## rhombohedral MoB2, aluminum on the molybdenum site, substituted fraction x = 1/8
r2SCAN results
lattice parameter a: 3.006 Å
lattice parameter c: 20.91 Å
doped-site bond distance d_avg, averaged over the 10 nearest neighbours: 2.356 Å
ΔV_atom/V_atom: -0.313 %

## V5RhSi2 (vanadium rhodium silicide) (P-4m2, #115), ruthenium on the rhodium site, substituted fraction x = 1/4
HISS results
near-Fermi-level density of states (DOS, window half-width ≈ 0.4 eV): 0.426 states/eV per atom

## γ-MnP4, iron on the manganese site (site 2 of 2), substituted fraction x = 1/8
r2SCAN results
substitutional energy: 0.35 eV

## ScZrZn2 (Fm-3m), (110) surface, 7.0 Å film
OFR2 results
WF: 3.98 eV

## MoSi2-type Ti2Pd (I4/mmm, #139), yttrium on the palladium site, substituted fraction x = 1/9
r2SCAN results
near-Fermi-level density of states (DOS, window half-width ≈ 0.4 eV): 0.887 states/eV per atom

## CoNi3Cu2 (P3m1), (11-20) surface, 6.2 Å film
HSE06 results
near-Fermi-level density of states (DOS, window half-width ≈ 0.2 eV): 0.229 states/eV per atom
spin polarization near the Fermi level: 7.13 %
maximum local spin moment: 2.238 μ_B

## Ca2MnBr6 (calcium manganese bromide), tellurium on the bromine site (next to 2 Ca and 1 Mn) in a sheet, substituted fraction x = 1/18
r2SCAN results
remark: doubtful
ionization energy: 6.25 eV

## V5MoFe4 intermetallic (P4/mmm, #123), (110) slab, film thickness 6.2 Å
MACE-MPA-0 (machine-learned potential) results
surface energy γ: 2.40 J/m2

## MoPt2Ag intermetallic (P4/mmm, #123), (110) slab, film thickness 3.9 Å
WC results
WF: 4.92 eV

## ordered Ba0.5Ca1.5Ge (Pmc21, #26)
r2SCAN results
ΔHf: -0.70 eV atom⁻¹

## Sr2Pd4GeBi3 (P-4m2, #115), neutral palladium-on-bismuth antisite defect (4-fold site), 30-atom simulation cell
r2SCAN results
near-Fermi-level density of states (DOS, window half-width ≈ 0.4 eV): 0.495 states/eV per atom

## BaSrPt (P3m1), (11-20) surface, 8.8 Å film
r2SCAN+D3(BJ) results
surface energy γ: 0.65 J/m2